dissociative electron ionisation of an isolated IrClBr₂ molecule into IrBr₂⁺, atomic chlorine and 2 outgoing electrons was studied in CCSD(T)//ωB97X-D3(BJ) (remark: not checked against measurements; a ground state's spin is unsure), where its thermodynamic threshold energy at 0 K equals 12.15 eV.
Within r2SCAN meta-GGA, an O atom (bonded to 2 Ga and 1 Zn; 3.14 Å from the defect) at an O vacancy holding one H (charge +1; as H on metal; the missing O was bonded to 1 Ga and 2 Zn; nearest metals Zn at 1.8 Å, Zn at 2.6 Å, Ga at 3.5 Å, Zn at 3.6 Å and Zn at 3.6 Å) in amorphous InGaZnO₄ (a-InGaZnO₄) (remark: such values missed their lab check; a learned potential made the glass; includes a lasting rearrangement of the glass) is found to have a ¹⁷O quadrupole coupling constant (C_Q) of 4.64 MHz and an electric field gradient asymmetry parameter of 0.72.
Within LAK on r²SCAN geometries, a Ga atom (bonded to 5 O at 1.85 to 2.12 Å) in amorphous Ga₂O₃ (a-Ga₂O₃) (non-defective cell, melt-quench realization 1) (remark: such values missed their lab check; a learned potential made the glass) is found to have a gallium-71 quadrupolar coupling C_Q of -21.8 MHz.
A Zn atom (bonded to 4 O; 3.17 Å from the defect) (the lower in coupling of 2 such) at an O vacancy holding two H (charge +2; as one H on metal and a hydroxyl; the missing O was bonded to 3 In and 1 Zn; nearest metals Zn at 1.9 Å, In at 2.2 Å, In at 2.2 Å, In at 2.7 Å and Zn at 3.3 Å) in a-In-Zn-O (cation ratio In:Zn = 1:1) was studied in HSE06 on r²SCAN geometries (remark: such values missed their lab check; a learned potential made the glass; the structure isn't a minimum in HSE06), where its ⁶⁷Zn quadrupole coupling constant (C_Q) equals -19.3 MHz.
cubic PtHg₄ (Im3̄m, #229) (r2SCAN-relaxed structure) was studied in HSE06 hybrid DFT, where its specific Sharvin conductance, (001) plane equals 0.200 ×10¹⁵ S/m², its specific Sharvin conductance, (110) plane equals 0.202 ×10¹⁵ S/m² and its specific Sharvin conductance, (111) plane equals 0.211 ×10¹⁵ S/m².
Within transition-state theory on r²SCAN+rVV10, a lone Mn ad-atom on Ag(111) (remark: this method missed its lab check on barriers; only a scale, as the barrier is under 3 kT) is found to have an adatom hop rate per path along the easy diffusion direction at 25 °C of 2.4e+11 s⁻¹, an adatom hop rate per path along the easy diffusion direction at 100 °C of 3.6e+11 s⁻¹, an adatom hop rate per path along the easy diffusion direction at 250 °C of 5.4e+11 s⁻¹ and an adatom hop rate per path along the easy diffusion direction at 400 °C of 6.9e+11 s⁻¹.
An Al substitutional on Hf in monoclinic ordered Hf₀.₅Zr₀.₅O₂ (Pc, #7) (polar orthorhombic phase, Hf and Zr in alternate (001) planes, charge +1, spin 1, about C1 symmetry, nucleus: Hf with 7 O at 2.02 to 2.23 Å, 3.73 Å from the atom with the most spin) was studied in HSE06 hybrid DFT (remark: a lower, rearranged state exists; the isotropic part lacks core polarization), where its Hf-177 isotropic HFCC equals -12.8 MHz and its axial part (A∥ − A_iso)/2 of the ¹⁷⁷Hf hyperfine tensor equals -0.31 MHz.
Within scalar-relativistic MP2, a single gas-phase pair of neutral Kr and Cd atoms (lowest electronic state found, classical scattering, repulsive part of the potential, vs. center-of-mass energy) (remark: not checked against measurements) is found to have an elastic momentum-transfer cross section Qm at 100 eV of 4.92 Å², an elastic momentum-transfer cross section Qm at 300 eV of 3.10 Å², an elastic momentum-transfer cross section Qm at 1000 eV of 1.75 Å² and an elastic momentum-transfer cross section Qm at 3000 eV of 0.908 Å².
Within r²SCAN+rVV10, wurtzite Al₀.₇₅Sc₀.₂₅N alloyed with Ca at 4.17% of the metal sites and O at 4.17% of the non-metal sites (unstressed, disorder represented by a single Al₃₄Sc₁₂Ca₂N₄₆O₂ quasirandom cell) is found to have a ρ of 3.349 g/cm³, an effective polar phonon frequency for E ⊥ c of 610 cm^-1 and an effective polar phonon frequency (∥ c) of 492 cm^-1.
Within r²SCAN+rVV10, a polar o-phase (Pca21) ZrO₂ (001) film with 2 layers of metal ions and vacuum on both sides (c as the polar axis, each termination takes up 2 H₂O per cell of area 27 Å², terminations named for their as-cleaved polarity) (remark: not checked against measurements; the film left that phase as it relaxed, and what it became depends on the search) is found to have a slab energy in excess of the bulk crystal and free H₂O at 0 K, divided by the total area of both surfaces of -0.201 J/m2 and a formation energy relative to monoclinic P21/c bulk and gas-phase H₂O at 0 K of -133.0 meV per cation.
the reaction [TaO(OH)₄(H₂O)]⁻ + H₄SiO₄ ⇌ [TaO(H₃SiO₄)(OH)₃(H₂O)]⁻ + H₂O in aqueous solution (ligand, in any protonation state: silicate) was studied in ωB97M-V/SMD//B3LYP-D4 with no outer waters (remark: not checked against measurements, and ωB97M-V/SMD's mean absolute error on binding constants is 8.1 log units), where its logarithm of the equilibrium constant (log_10 K) at 25 °C equals 4.6 and its ΔG°_rxn(25 °C) equals -26.4 kJ/mol.
Within PBEsol (partly with r²SCAN force constants) + T-matrix and Boltzmann transport, Si on C's site in C (Fd-3m) (neutral, 1e20 defects/cm³) (remark: the same calculation in r2SCAN missed its lab check) is found to have a lattice thermal conductivity at 300 K with a boundary scattering length of 20 nm of 65.5 W/(m·K), a lattice thermal conductivity at 300 K with a boundary scattering length of 100 nm of 186 W/(m·K) and a lattice thermal conductivity at 300 K with a boundary scattering length of 1000 nm of 437 W/(m·K).
the reaction Ru(C6H6)(chd)* → Ru(chd)* + C6H6* on Ru(10-15) (chd: 1,3-cyclohexadiene) was studied in harmonic transition-state theory on r²SCAN+rVV10//rev-vdW-DF2 (remark: the same calculation in rev-vdW-DF2 missed its lab check on barriers; no saddle, as the path falls straight to the products), where its base-10 logarithm of the forward reaction rate constant in s⁻¹ at 200 °C equals 11.1, its base-10 logarithm of the forward reaction rate constant in s⁻¹ at 300 °C equals 11.5, its base-10 logarithm of the forward reaction rate constant in s⁻¹ at 400 °C equals 11.8, its base-10 logarithm of the per-site reverse rate constant in s⁻¹ at 300 °C and unit coverages equals -6.4 and its log10 of the reactive sticking coefficient at 300 °C equals 0.0.
Within DFT (PBEsol), an adatom of aluminum on the Al–Ru-terminated (110) facet of Ru₂Al₃ in the Os₂Al₃ structure (bulk-truncated surface) (remark: the same calculation in r2SCAN missed its lab check on pure metals' adatoms; this ideal face wouldn't be stable in equilibrium; uses lower magnetic states in which it wasn't relaxed) is found to have a migration barrier along [1̄10] of 1.11 eV.
N on O's site in a stack of monoclinic HfO2(010) between TiN(001) electrodes (2.1 Å from the electrode's outer plane at interface 1, at a site bonded to 3 Hf + 1 Ti, 9.4×10¹³ per cm²) was studied in r2SCAN meta-GGA (remark: one site in one model; includes another atom's leaving its site; includes a wider rearrangement of the stack; not checked against measurements), where its E_form (EF = electrode Fermi level, μ referenced to molecular N₂ and O₂) equals 1.63 eV.
Within DFT (PBEsol), a 6-atom Ta cluster on monolayer WSe2 (lowest form found, unreacted with the surface) (remark: the same calculation in r2SCAN+rVV10 missed its lab check) is found to have a formation energy per atom relative to the bulk metal of 2.80 eV, an average binding energy per atom of the supported cluster, free-atom reference (positive = bound) of 6.13 eV and a reaction energy for dissociation into adsorbed fragments of 3 and 3 atoms of 6.53 eV.
Within CCSD(T)//PBE0-D3(BJ), the gas-phase reaction Rh(allyl)(C2H4)2 + NH3 → Rh(NH2)(C2H4)2 + propene (remark: not checked against measurements; the saddle lies below the separated products; the barrier from the reactants' complex may be much higher) is found to have a one-step activation enthalpy at 298 K relative to the separated reactants of 93.5 kJ/mol.
Within ωB97M-V//ωB97X-D3(BJ), gaseous CF2CFCF2 (name: pentafluoroallyl radical) is found to have a contribution of carbon 2p atomic orbitals to the molecular orbital holding the excess electron in the relaxed anion of 58 %, a contribution of carbon 2s atomic orbitals to the molecular orbital holding the excess electron in the relaxed anion of 18 %, a contribution of fluorine 2p atomic orbitals to the molecular orbital holding the excess electron in the relaxed anion of 18 %, a residual weight of the relaxed anion's extra-electron orbital after projecting out the occupied free-atom shells of 6 % and a root-mean-square (RMS) radius of the orbital occupied by the extra electron in the geometry-optimized anion of 1.6 Å.
N at an interstitial site in monoclinic HfO₂ (total magnetic moment 0 μB for q = -1 and 1 μB for q = -2) was studied in HSE06 hybrid DFT (remark: one charge is never the lowest (negative U); one vibration describes it poorly; from an extrapolated curve; such values missed their lab check), where its mean number of phonons emitted (Huang–Rhys factor) on relaxing in charge state -2 from the charge -1 geometry equals 110.
Within ωB97M-V without VV10//ωB97X-D3(BJ), gaseous InCl3(AsH3) (name: (arsine)trichloroindium) is found to have a dipole moment μ of 5.70 D.
The reaction Si-O + H2O → Si-OH + H-O of one molecule with one Si-O bond in non-crystalline Na₂Si₂O₅ (at a single typical bond 1.56 Å long, where the attacked silicon has 4 Si–O bonds and the leaving oxygen has 1 O–Si and 3 O–Na bonds, the reacting one at 112°, 113° and 144° to the others) was studied in PBE0-D3(BJ) on r²SCAN+rVV10 geometries (remark: barely checked against measurements; a learned potential made the glass; other bonds change too; probably about 0.2 eV too low, to judge by coupled cluster on molecules; the search is unsure in glasses with a metal; includes the molecule's move from another atom, where it may react more easily; the attacked bond doesn't fully break), where its Ea (from the molecule's lowest state next to the bond) equals 1.56 eV.
near-interfacial V_O defect with one H atom added, a-HfO₂ on a-InGa₃Zn₂O₈ (at a depth of 2.0 Å in amorphous HfO₂ from interface 1) was studied in HSE06 hybrid DFT (remark: one site in one model; one charge is only metastable; the passivant doesn't stay bonded at the defect; includes a wider rearrangement of the stack; this method missed its lab check), where its thermodynamic charge-state transition energy (+3/+1) measured from the valence band top of amorphous InGa₃Zn₂O₈ equals 4.08 eV.
A Na substitutional on Si in β-Si₃N₄ was studied in HSE06 hybrid DFT, where its ZPL (e⁻ capture at q = -2) equals 3.46 eV, its relaxation energy E_rel (electron capture, initial charge -2) equals 1.22 eV, its peak photon energy emitted if electron capture by the -2 charge state is radiative equals 2.25 eV and its FWHM at 300 K of the luminescence from electron capture by a centre of charge -2 equals 0.78 eV.
Within DFT-LDA, Y-substituted wurtzite Al₀.₇₅Sc₀.₂₅N (16.7% cation-site substitution) ((0001) layer biaxially strained by -2%, one quasi-random Al₂₈Sc₁₂Y₈N₄₈ structure, one polar domain) (remark: the same calculation in r2SCAN+rVV10 missed its lab check) is found to have a piezoelectric charge constant d33,f of a clamped film, perpendicular to the film plane of 10.63 pm/V.
the gas-phase ion-pair formation e⁻ + SnCl2(NMe3) → SnCl(NMe3)⁺ + Cl⁻ + e⁻ was studied in r²SCAN-D4//ωB97X-D3(BJ) (remark: not checked against measurements), where its thermodynamic threshold energy at 0 K equals 6.59 eV.
Within r²SCAN+rVV10, the reaction [C6H6N]* + MoCp2H2 → H* + [C6H6N]MoH(C5H5)2 (MoCp2H2 = bis(cyclopentadienyl)dihydridomolybdenum) at a full inhibitor layer of aniline (bound by aniline + OH* → C6H6N* + H2O; 4.5 per nm²), less one molecule per cell, on OH-terminated amorphous Al₂O₃ (7.2 OH nm⁻²) (supercell area of 1.11 nm²) (remark: not checked against measurements; from a constrained structure, not a true saddle; one patch of a glass that a learned potential made; the slab has a lower form) is found to have a ΔETS (vs. separated reactants) of 2.43 eV and a surface reaction barrier starting from the adsorbed state of 3.11 eV.
anion-substituted WZ Al₀.₇₅Sc₀.₂₅N ([P] = 2.08% of anions) (unstressed, disorder represented by a single Al₃₆Sc₁₂PN₄₇ quasirandom cell) was studied in DFT (PBEsol) (remark: the same calculation in r2SCAN+rVV10 missed its lab check), where its kt² equals 16.8 %.
Within r²SCAN+rVV10, an adatom of Ti on free-standing monolayer 1T-ZrSe2 (remark: depends on the cell's size; not checked against measurements) is found to have a binding energy of the free neutral atom to the sheet (positive if bound) of 4.39 eV.
One CO2 molecule in OSG network (SiCOH) of composition Si₂₂C₂₂O₃₃H₆₆ with as many CH3 groups as silicon atoms was studied in PBE0-D3(BJ) on r²SCAN+rVV10 geometries (remark: not checked against measurements; the glass is a bond-switching model), where its E_sol (most stable site, vs. free gas, < 0 if bound, median of 5 cells) equals -0.31 eV.
Within r²SCAN with HSE06 band edges, Ar at an interstitial site in MgO (remark: the carriers may be the host's own; a lower state may be missing) is found to have a minimum stable charge state of 0.00 e.
Within LAK on r²SCAN geometries, a Zn atom (bonded to 4 O; 3.81 Å from the defect) at interstitial H (charge -1; as H on metal; nearest metals Ga at 1.6 Å, In at 2.2 Å, Zn at 2.5 Å, In at 3.4 Å and Ga at 3.5 Å) in amorphous 1:1:4 indium-gallium-zinc oxide (remark: such values missed their lab check; a learned potential made the glass; usually not the lowest form at this charge; includes a lasting rearrangement of the glass) is found to have a ⁶⁷Zn quadrupole coupling constant (C_Q) of 14.3 MHz.
Within ωB97X-D3(BJ), gaseous SiF2Cl2 (name: dichlorodifluorosilane) is found to have a centre-to-ligand Si–F distance of 1.575 Å, a centre-to-ligand Si–Cl distance of 2.006 Å, a bond angle ∠(Cl–Si–Cl) of 112 °, a ∠Cl–Si–F of 109 ° and a bond angle ∠(F–Si–F) of 108 °.